Simulation summary

We ran DFT-r2SCAN on an O atom (bonded to 3 In and 1 Zn; 2.60 Å from the defect) at an O vacancy with one H 3.6 Å away (charge -1; as H on metal; the missing O was bonded to 2 In, 1 Ga and 1 Zn; the metals nearest to the vacant site are Zn at 1.8 Å, In at 1.8 Å, Zn at 2.5 Å, In at 2.7 Å and In at 3.5 Å) in a-InGaZnO (In:Ga:Zn = 4:1:1) (remark: not checked against measurements; a learned potential made the glass; it may ionize in a larger cell; metals trap two of the electrons, and in HSE06 such forms are almost never as stable as charge +1; without the cell's charged background, about 0.2 eV higher per unit of positive charge; with the core hole its sign may differ) and found that its initial-state ΔBE(O 1s) vs. the O mean in the defect-free film is 0.06 eV and its O 1s BE shift (initial state only, same atom, defective minus pristine) is 0.18 eV.
When the band of the O-H stretch of OH bonded to Al (the higher in wavenumber of 2 such; one mode per cell) at the reacting site before the step O-H* + HfCl4 → O-HfCl3* + HCl on amorphous Al2O3 with 7.2 OH per nm² (1.1 nm² cell) is calculated with rev-vdW-DF2 (remark: such values missed their lab check in r2SCAN+rVV10; one small patch, and a learned potential made the glass; other bonds also changed, which the equation doesn't show), the harmonic vibrational frequency is 3761 1/cm.
When P_O in rutile SnO2 [P4_2/mnm, no. 136] (1E20 defects/cm3 of charge +3, P shifted off its lattice site (interstitial-like, adjacent vacancy), no phonon scattering by carriers, direction-averaged) is calculated with HSE06 (partly with r2SCAN force constants) + T-matrix and Boltzmann transport (remark: the same calculation in r2SCAN missed its lab check on dopants that give free carriers), the lattice thermal conductivity at 300 K with defect scattering from the mass difference only is 46.8 W/(m·K).
We ran PBEsol on HSE06 geometries on Si on Hf's site next to interstitial Cu in monoclinic HfO2 [P21/c] (charge +2, spin 1/2, about C1 symmetry, nucleus: O with 1 Cu at 1.92 Å and 3 Hf at 2.13 to 2.17 Å, 1.92 Å from the atom with the most spin) and found that its isotropic hyperfine parameter a for ¹⁷O is -21.9 MHz, its ¹⁷O dipolar hyperfine coupling T (A∥ = a_iso + 2T) is -15.7 MHz, its eQV_zz/h at the ¹⁷O nucleus is -3.27 MHz and its Voronoi spin population of the atom is 0.092 electrons.
We ran r2SCAN+rVV10 on the reaction Ga(hfac)* + F* + Hhfac(g) → Ga(hfac)2* + HF(g) at a top Ga atom (originally bonded to 3 N and 3 F) on GaN(0001) with 3 F per 4 outermost Ga atoms (surface area of 1.40 nm² per cell) (remark: not checked against measurements; a state may be metastable; crowded by its periodic images; the polar slab has an unscreened field) and found that its ligand uptake energy (negative = exothermic) is 2.09 eV.
When a C atom (in C8H19N2Si; bonded to N and 3 C; one of 2 alike) of reacted SiH2(NHtBu)2 (split into C8H19N2Si (on N and Si), H (on Si) and 2 × H (on N)) on bare (0001) β-Si3N4 (coverage 0.67 × 10¹⁴ cm⁻²) is calculated with r2SCAN ΔSCF on r2SCAN+rVV10 geometries (remark: its lab check passed, but had no case like this; the surface is metastable, as it has a lower form; other products may be lower), the binding energy E_b of the carbon 1s level with respect to the vacuum level of the surface without adsorbates (calibrated to one measured line) is 291.50 eV.
When an O atom (in a molecule with no bond to the surface; bonded to C; accepting an H bond from O) of intact adsorbed EtCOOH on α-cristobalite SiO2(101) with 2.4 OSiMe3 and 2.4 OH per nm² (coverage 0.61 per nm²) is calculated with r2SCAN ΔSCF on r2SCAN+rVV10 geometries (remark: its lab check passed, but had no case like this; one of several forms of this termination; at best metastable, as a reacted form is lower), the binding energy E_b of the oxygen 1s level with respect to the vacuum level of the surface without adsorbates (calibrated to one measured line) is 537.02 eV, the ΔBE(O 1s) vs. the substrate peak is -0.25 eV, the initial-state term of ΔE_B(O 1s) relative to the substrate line is -0.20 eV and the final-state relaxation term in BE(O 1s) − BE(substrate O 1s) is -0.05 eV.
When Tc on Ga's site in β-Ga2O3 [C2/m] (charge +2, spin 1, on the Ga site with 6 O at a mean 2.00 Å, about C1 symmetry, nucleus: Ga with 4 O at 1.81 to 1.91 Å, 3.41 Å from the atom with the most spin) is calculated with r2SCAN on HSE06 geometries (remark: the isotropic part lacks core polarization; in a test radical the isotropic part was over 25% off the all-electron value), the ⁶⁹Ga isotropic hyperfine coupling is 17.7 MHz and the axial hyperfine coupling constant b of ⁶⁹Ga (with A∥ = a + 2b) is 1.81 MHz.
We ran LAK with a full core hole on r2SCAN geometries on an O atom (of a hydroxyl; neighbours Zn at 2.00 Å (which has 5 O), Zn at 2.05 Å (4 O), In at 2.21 Å (5 O); H at 1.001 Å; 1.0 Å from the defect) at interstitial H (charge +1; as a hydroxyl; nearest metals Zn at 2.4 Å, Zn at 2.4 Å, In at 2.5 Å, Ga at 2.6 Å and Ga at 2.9 Å) in InGaZnO4 quenched into the amorphous state at 3 K ps⁻¹ (spectrum broadened by 1 eV, photon energies calibrated using the experimental ZnO peak) (remark: such values missed their lab check; a learned potential made the glass; includes a lasting rearrangement of the glass) and found that its X-ray absorption onset E_onset at the O K edge (0.25 Mb criterion) is 534.01 eV, its centroid energy of the O K-edge absorption spectrum between 528 and 548 eV is 539.45 eV, its position of the 1st of 2 absorption peaks at the O K edge is 538.0 eV and its E_peak (O K-edge XAS, 2nd of 2 peaks) is 546.8 eV.
We ran r2SCAN+rVV10 on antipolar orthorhombic (Pbca) Hf0.5Zr0.5O2 with Ca on 3.12% of the cation sites and W on 3.12% of the cation sites (stress-free, one quasi-random Hf15Zr15CaWO64 cell) (remark: not checked against measurements) and found that its smallest of the three pseudocubic lattice parameters is 5.015 Å, its length of the middle pseudocubic axis is 5.071 Å and its pseudocubic long-axis length is 5.239 Å.
When an ordered monolayer of the phosphonic acid C7H9O3P (R-PO(OH)2 → RPO3H* + H*, R = benzyl, H* on a surface anion) on clean anatase TiO2(101) surface (coverage 5.17 molecules nm⁻², 2 per surface cell) is calculated with r2SCAN+rVV10 on rev-vdW-DF2 geometries (remark: not checked against measurements; protons moved, so the layer isn't quite the equation's product), the grafting energy per molecule from the vapour onto the ungrafted surface (favourable when negative) is -2.21 eV.
We ran DD-PBE0 on HSE06 geometries on Si_B-V_N in BN [F-43m, no. 216] (charge +1, spin 1/2, about Cs symmetry, nucleus: Si with 3 N at 1.76 to 1.81 Å, part of the defect, 2.27 Å from the atom with the most spin) (remark: the isotropic part lacks core polarization) and found that its isotropic hyperfine interaction with the ²⁹Si nucleus is 68.6 MHz and its anisotropic HF interaction constant b for ²⁹Si (defined by A∥ = a + 2b) is -21.5 MHz.
We ran DFT-HSE06 on S_As-V_Ga in CuAu-I ordered In0.5Ga0.5As [P-4m2, no. 115] (ordered phase of the alloy, minimum-energy defect configuration at each q) (remark: not checked against measurements) and found that its relaxation volume ΔV_rel of the -1 charge state, Fermi energy at the valence band edge is -13.2 Å^3, its relaxation volume in charge state -1 with the Fermi level at the conduction band minimum is -29.8 Å^3, its rate of change of the formation energy with equibiaxial tensile strain in (001), charge -1, Fermi level at the top of the valence band is 39 meV/%, its min. dE_f/dε over orientations (uniaxial stress ∥ [100], tetragonal cell, tensile ε > 0, q = -1, E_F = E_VBM) is 10 meV/% and its max ∂E_form/∂ε for uniaxial stress along tetragonal [100], tension positive, maximum taken over orientations, charge state q = -1, ε_F = VBM is 27 meV/%.
We ran r2SCAN-D4/SMD//B3LYP-D4 on HCl-mediated In–N bond scission in the InN model cluster In(OH)2(H2O)-NHIn(OH)2(H2O) in water (route starting with metal binding of the new group, in 1 M pre-associated etchant with 3 extra explicit solvent waters) (remark: this method missed its lab check; the metal has fewer neighbors than in many solids, so may react far more easily than its film; the metal may hold too few waters; ωB97M-V's barriers on metals are below measured ones; forms with a further bridge, which can be much lower, were left out) and found that its Gibbs energy of activation at 25 °C taken as the largest increase from the reactants or any preceding minimum is 54.7 kJ/mol and its log10(k_Eyring/s⁻¹) per bond at 25 °C with 1 mol/L pre-associated etchant is 3.2.
We ran RPBE on r2SCAN geometries on substitutional Bi on the Zr site in amorphous Zr41Si11N48 (averaged over the different sites) (remark: not checked against measurements; a learned potential made the glass; some hops differ from the host atom's; sites were chosen for an easy hop of the host's atom) and found that its binding energy with an adjacent zirconium vacancy, positive when binding is favorable is -0.14 eV.
When near-surface H out-diffusion in Mo(110) (adsorbed hydrogen at 10.7 atoms/nm² (6 per cell), the least strongly bound atom going from its preferred site ≤2.15 Å deep to its preferred surface site, co-adsorbates left on the surface, classical hopping without tunneling) is calculated with rev-vdW-DF2 + harmonic transition-state theory (remark: not checked against measurements; rough, as the saddle is mainly a motion of other atoms; the saddle leads to a state with another adatom moved), the rate constant at 200 °C expressed as log₁₀(k/s⁻¹) is 13.0, the rate constant at 300 °C expressed as log₁₀(k/s⁻¹) is 13.1 and the rate constant at 400 °C expressed as log₁₀(k/s⁻¹) is 13.1.